Computed values

PtFeLa2N (P4/mmm) | r²SCAN | La 5d electron count per atom (filled states) 2.0 | occupied La 5d band centre relative to EF -2.78 eV | La 4f electron count per atom (filled states) 0.2 | occupied La 4f band centre relative to EF -2.51 eV | Fe 3d electron count per atom (filled states) 6.5 | occupied Fe 3d band centre relative to EF -2.89 eV
CuPdLa (P-6m2) | r²SCAN | La 5d electron count per atom (filled states) 2.1 | occupied La 5d band centre relative to EF -2.53 eV | La 4f electron count per atom (filled states) 0.2 | occupied La 4f band centre relative to EF -2.30 eV | Pd 4d electron count per atom (filled states) 9.3 | occupied Pd 4d band centre relative to EF -3.26 eV
Zn8Au5Rh (I-4) | r²SCAN | Rh 4d electron count per atom (filled states) 8.9 | occupied Rh 4d band centre relative to EF -2.18 eV | Au 5d electron count per atom (filled states) 9.8 | occupied Au 5d band centre relative to EF -5.14 eV | Zn 3d electron count per atom (filled states) 10 | occupied Zn 3d band centre relative to EF -7.74 eV
InCo2U2 (P4/mbm) | r²SCAN | U 6d electron count per atom (filled states) 3.1 | occupied U 6d band centre relative to EF -2.65 eV | U 5f electron count per atom (filled states) 2.9 | occupied U 5f band centre relative to EF -0.94 eV | Co 3d electron count per atom (filled states) 7.8 | occupied Co 3d band centre relative to EF -2.20 eV
LiBaCuF6 (P312) | r²SCAN | Ba 5p electron count per atom (filled states) 5.9 | band center ε_5p − E_VBM of occupied Ba states -8.82 eV | Cu 3d electron count per atom (filled states) 8.7 | band center ε_3d − E_VBM of occupied Cu states -3.05 eV | F 2p electron count per atom (filled states) 5.7 | band center ε_2p − E_VBM of occupied F states -1.78 eV
ordered TaGa1.5Al1.5 (P-4m2) | r²SCAN | Ta 5d electron count per atom (filled states) 4.4 | occupied Ta 5d band centre relative to EF -2.68 eV | Ga 4s electron count per atom (filled states) 1.0 | occupied Ga 4s band centre relative to EF -7.18 eV | Ga 4p electron count per atom (filled states) 2.1 | occupied Ga 4p band centre relative to EF -4.52 eV
C8H2O4F4·2H2O (P21/c) | r2SCAN+rVV10 | F 2p electron count per atom (filled states) 5.2 | band center ε_2p − E_VBM of occupied F states -5.94 eV
ZnCaRbCl5 (C2/c) | r2SCAN+rVV10 | Rb 4p electron count per atom (filled states) 6.0 | band center ε_4p − E_VBM of occupied Rb states -8.12 eV | Zn 3d electron count per atom (filled states) 10 | band center ε_3d − E_VBM of occupied Zn states -4.65 eV | Cl 3p electron count per atom (filled states) 5.7 | band center ε_3p − E_VBM of occupied Cl states -1.00 eV
FeRhPdPt (I-4m2) | r²SCAN | Fe 3d electron count per atom (filled states) 6.4 | occupied Fe 3d band centre relative to EF -3.72 eV | Rh 4d electron count per atom (filled states) 8.3 | occupied Rh 4d band centre relative to EF -2.68 eV | Pd 4d electron count per atom (filled states) 9.2 | occupied Pd 4d band centre relative to EF -3.45 eV
LiHgPaCl6 (P-31c) | r2SCAN+rVV10 | Hg 5d electron count per atom (filled states) 10 | band center ε_5d − E_VBM of occupied Hg states -3.68 eV | Pa 6d electron count per atom (filled states) 2.5 | Pa 5f electron count per atom (filled states) 1.6 | band center ε_5f − E_VBM of occupied Pa states -2.74 eV | Cl 3p electron count per atom (filled states) 5.3
Pd2Sn4Sb (R-3m) | r²SCAN | Sb 5s electron count per atom (filled states) 1.7 | occupied Sb 5s band centre relative to EF -9.19 eV | Sb 5p electron count per atom (filled states) 3.2 | occupied Sb 5p band centre relative to EF -3.31 eV
CdPdH2F8 (C2/m) | r2SCAN+rVV10 | Cd 4d electron count per atom (filled states) 10 | band center ε_4d − E_VBM of occupied Cd states -5.79 eV | Pd 4d electron count per atom (filled states) 7.5 | band center ε_4d − E_VBM of occupied Pd states -3.39 eV | H 1s electron count per atom (filled states) 0.3 | band center ε_1s − E_VBM of occupied H states -6.55 eV